DFT results

## NbCl₅ on the (101) face of low-cristobalite SiO₂ bearing 4.9 single silanol groups per nm², coverage 0.61 per nm², intact
HSE06-D3//r²SCAN+rVV10 results
remark: the same calculation in r2SCAN+rVV10 missed its lab check
adsorption energy (negative if bound): -1.13 eV

## atomic S adsorbed on Si(100)-(2×1), with one OH and one H on each dimer, and every OH on the same side of the row, coverage 0.85 per nm²
RPBE-D3//r²SCAN+rVV10 results
remark: not checked against measurements; a bond of the surface opens
adsorption energy (negative if bound): -4.42 eV